Simulation summary

ordered Hf₀.₂₅Zr₀.₅Ti₀.₂₅S₂, V_S⁰ (site 1 of 8) in a sheet, 36-atom supercell, elemental reference states by DFT (PBEsol) => E_form 2.55 eV
Fe3Al2 (Fdd2), (100) surface, 4.3 Å film by r2SCAN meta-GGA (remark: doubtful: it includes the strain energy of another functional's geometry) => specific surface energy 1.83 J m-2
AuInSSe (Cm) by PET-OMat-S (machine-learned potential) => mean atomic volume 28.5 Å^3/atom
Ca3RhZn3 (P-1), La substituting for Ca (8-fold site), 1 in 12 by PET-OMat-S (machine-learned potential) => ΔE_sub -0.39 eV
Sn₂Ir₂Mg, (101̄0)-oriented slab, around 12 Å in thickness, indices relative to the ordered structure's axes, outermost Ir exchanged for Pt by DFT (PBEsol) => density of electronic states g(E) within roughly 0.2 eV on either side of the Fermi level 0.419 states/eV per atom
CoVO4 (Cmcm), (100) surface, 8.1 Å film by HSE06 hybrid DFT => conduction band minimum below the vacuum level 5.32 eV
PtSn₄S₈Se₂ (#8), 2D sheet, 1-layer by r2SCAN+D3(BJ)-ATM => E_vac − E_VBM 6.44 eV
ordered Ba₀.₅Ca₀.₅ (#129), (101) surface plane, 8.3 Å thick film by DFT (PBEsol) => vacuum work function 2.60 eV